{"compound": "In3AlSb4", "space_group": "Amm2", "method": "r²SCAN", "total energy with respect to the I4̄2m-ordered phase [meV atom⁻¹]": 7.729}
{"compound": "monoclinic copper thallium aluminum selenide (Cu₂TlAlSe₄)", "space_group": "C2", "method": "MACE-MPA-0 (machine-learned potential)", "total energy with respect to the I4̄2m-ordered phase [meV atom⁻¹]": -2.081}
{"compound": "triclinic silver copper indium sulfide (AgCuIn₂S₄)", "space_group": "P1", "method": "HSEsol", "remark": "doubtful: it includes the strain energy of another functional's geometry", "total energy with respect to the I4̄2m-ordered phase [meV atom⁻¹]": 39.06}
{"compound": "orthorhombic magnesium gallium telluride (MgGa₂Te₄)", "space_group": "Ama2", "method": "revTPSS", "total energy with respect to the I4̄2m-ordered phase [meV atom⁻¹]": 12.26}
{"compound": "CdHg2ZnS4", "space_group": "P1", "method": "HSE06", "total energy with respect to the I4̄2m-ordered phase [meV atom⁻¹]": 6.568}
{"compound": "tetragonal Rb₂ZnGeSe₄", "space_group": "P4₂/mcm", "method": "PBEsol+D3(BJ)", "remark": "doubtful: it includes the strain energy of another functional's geometry", "total energy with respect to the I4̄2m-ordered phase [meV atom⁻¹]": 99.08}
{"compound": "monoclinic MgLi₂SiS₄", "space_group": "C2", "method": "HSE06", "remark": "doubtful: it includes the strain energy of another functional's geometry", "total energy with respect to the I4̄2m-ordered phase [meV atom⁻¹]": -11.45}
{"compound": "AgZn2GaS4", "space_group": "C2", "method": "PBEsol", "total energy with respect to the I4̄2m-ordered phase [meV atom⁻¹]": 10.16}
{"compound": "Mg2AuInS4", "space_group": "Amm2", "method": "PBE0", "remark": "doubtful: it includes the strain energy of another functional's geometry", "total energy with respect to the I4̄2m-ordered phase [meV atom⁻¹]": 58.64}
{"compound": "orthorhombic zinc indium tin phosphide (ZnIn₂SnP₄)", "space_group": "Pmm2", "method": "r2SCAN0", "remark": "doubtful: it includes the strain energy of another functional's geometry", "total energy with respect to the I4̄2m-ordered phase [meV atom⁻¹]": 31.38}
{"compound": "Cu2ZnSnS4", "space_group": "C2", "method": "PET-OMat-S (machine-learned potential)", "total energy with respect to the I4̄2m-ordered phase [meV atom⁻¹]": -1.266}
{"compound": "AgCd2GaO4", "space_group": "Ama2", "method": "SCAN", "remark": "doubtful: it includes the strain energy of another functional's geometry", "total energy with respect to the I4̄2m-ordered phase [meV atom⁻¹]": 43.71}